{"compound": "N vacancy near the interface of Si3N4 on polar GaN surfaces", "system": "1.2 Å into the amorphous Si3N4 from interface 1, the Ga face, (0001), of GaN against Si3N4, total charge +1, reaction: the N vacancy + H2 → 2 H on its cations", "method": "r2SCAN + transition-state theory with a kT/h prefactor", "remark": "one path at one site in one model; not checked against measurements", "log10 of the forward rate constant (s⁻¹) from the ZPE-corrected barrier at 125 °C": 6.6, "log10 of the forward rate constant (s⁻¹) from the ZPE-corrected barrier at 400 °C": 9.4, "log10 k_−1 (k_−1 in s⁻¹, reverse step, ZPE-corrected) at 125 °C": -15.6, "log10 k_−1 (k_−1 in s⁻¹, reverse step, ZPE-corrected) at 400 °C": -3.7}